r2SCAN predicts that orthorhombic Cu₂GeSe₃ (-0.5% biaxial strain in the (010) plane) has a density of states N(E) averaged over approximately EF ± 0.2 eV of 0.120 states/eV per atom, a strain energy of 0.419 meV/atom and an average in-plane stress (tensile positive) of -0.637 GPa.